First-principles data

According to r2SCAN+rVV10 with HSE06 band edges, Fm-3m Mg2Sn(111) on Aea2 Si2CN4(100) has a barrier height for holes going from the film to the substrate of 2.99 eV and a barrier height for electrons going from the substrate to the film of -2.74 eV. According to r2SCAN+rVV10 with HSE06 band edges, the rhombohedral InSe(0001)/hexagonal MoS₂(0001) heterojunction has a barrier height for holes going from the film to the substrate of 0.0185 eV and a barrier height for electrons going from the substrate to the film of -0.304 eV. According to r2SCAN+rVV10 with HSE06 band edges, the BaMgF₄(010)/Sr₂Ta₂O₇(010) heterojunction has a barrier height for holes going from the film to the substrate of -2.79 eV and a barrier height for electrons going from the substrate to the film of 2.32 eV. According to r2SCAN+rVV10 with HSE06 band edges, the Sr₂B₂O₅(001)/CuInS₂(110) heterojunction, coincidence cell 2 has a barrier height for holes going from the film to the substrate of -2.93 eV and a barrier height for electrons going from the substrate to the film of 2.05 eV. According to r2SCAN+rVV10 with HSE06 band edges, the AgAlS₂(110)/CaF₂(110) heterojunction, coincidence cell 3 has a barrier height for holes going from the film to the substrate of 4.57 eV and a barrier height for electrons going from the substrate to the film of -1.73 eV. At the r2SCAN+rVV10 with HSE06 band edges level, the Bi₂OS₂(001)/BaMoO₄(001) heterojunction shows a barrier height for holes going from the film to the substrate of 2.70 eV and a barrier height for electrons going from the substrate to the film of -1.88 eV. According to r2SCAN+rVV10 with HSE06 band edges, the NdScO₃(100)/cubic La₂O₃(110) heterojunction (remark: 4f levels left out) has a barrier height for holes going from the film to the substrate of -0.383 eV and a barrier height for electrons going from the substrate to the film of 0.826 eV. According to r2SCAN+rVV10 with HSE06 band edges, P63/mmc BN(0001) on P63/mmc Li3P(0001) has a barrier height for holes going from the film to the substrate of -3.18 eV and a barrier height for electrons going from the substrate to the film of 1.05 eV. According to r2SCAN+rVV10 with HSE06 band edges, the AcOCl(001)/AgLaOS(001) heterojunction has a barrier height for holes going from the film to the substrate of -3.28 eV and a barrier height for electrons going from the substrate to the film of 0.0212 eV. According to r2SCAN+rVV10 with HSE06 band edges, P63/mmc MoS2(0001) on F-43m GaP(110) has a barrier height for holes going from the film to the substrate of 0.192 eV and a barrier height for electrons going from the substrate to the film of -0.574 eV. According to r2SCAN+rVV10 with HSE06 band edges, the NiBr₂(0001)/BeO(112̄0) heterojunction has a barrier height for holes going from the film to the substrate of 1.24 eV and a barrier height for electrons going from the substrate to the film of -5.07 eV. At the r2SCAN+rVV10 with HSE06 band edges level, the Ag₄SiO₄(111)/ferroelectric orthorhombic HfO₂(110) heterojunction shows a barrier height for holes going from the film to the substrate of 1.05 eV and a barrier height for electrons going from the substrate to the film of -3.20 eV.